Q: What does r2SCAN molecular dynamics give for the recoil ejection of HfCl from the surface of monoclinic HfO₂(1̄11), initially bare, with O replaced by 2 Cl at 3.1 per nm² (25.31 eV recoil along the outward surface normal applied to HfCl as a unit, bridging ligands included, 4 Hf-O, 1 Hf-Cl and 1 Cl-Hf surface bonds, Hf 2.33 Å beneath the topmost atom, 1.31 nm² supercell, T = 0 K, single MD trajectory, fragment taken as the kicked atoms with any ligands carried along, less any that detached)?
A: The m_sph of the departing fragment at t = 338.8 fs is 0.00 Bohr magnetons.